compound  case  theory  remark  result
amorphous SiO2 with 4.1 OH per nm²  etch step (*O)3Si(OH) + H2O(g) + NH3(g) → (*O)2Si(OH)2 + *OH + NH3(g) (H2O breaking the Si-O back bond, with NH3 as the proton's relay), at the Si that starts bonded to O at 1.59, O at 1.62, O at 1.64 and O at 1.65 Å, whose 1.62 Å bond breaks, 1.45 nm² cell  HSE06-D3(BJ)//r2SCAN+rVV10  one patch of a glass that a learned potential made; one site of one small amorphous model; the surface is metastable, as it has a lower form  calculated initial thin-slab band gap including surface states 7.32 eV; highest occupied level of the slab relative to the vacuum level before reaction -9.09 eV; vacuum-aligned LUMO level of the starting slab -1.78 eV; calculated Eg (thin slab with surface states, after the step, any gaseous product desorbed) 7.48 eV; highest occupied energy level of the slab relative to vacuum after the reaction step and removal of any gaseous product -9.19 eV; vacuum-aligned lowest unoccupied level of the product slab, free of gaseous products -1.71 eV
slab of Si(111) whose top-layer atoms are each capped with one H  etch step (*Si)3Si• + Cl2(g) → (*Si)3SiCl + Cl(g) (the dangling bond taking Cl from Cl2), 1.15 nm² cell  HSE06-D3(BJ)//r2SCAN+rVV10  its k-points omit Γ, so the gap may be too wide  calculated initial thin-slab band gap including surface states 1.49 eV; highest occupied level of the slab relative to the vacuum level before reaction -5.30 eV; vacuum-aligned LUMO level of the starting slab -3.80 eV